Calculated properties

DFT-r2SCAN predicts that the calcium silver indium fluoride CaAgInF6 (#102) (remark: without LO-TO splitting) has a highest optical phonon frequency at Γ of 527 cm^-1.
DFT-r2SCAN gives the cesium manganese hydride Cs3MnH5 (#140) (remark: without LO-TO splitting) a highest optical phonon frequency at Γ of 1364 cm^-1.
DFT-r2SCAN gives LaBaSi4N7 (#186) (remark: without LO-TO splitting) a highest optical phonon frequency at Γ of 1061 cm^-1.
r2SCAN+rVV10 gives α-PbO (#129) (remark: without LO-TO splitting) a highest optical phonon frequency at Γ of 421 cm^-1.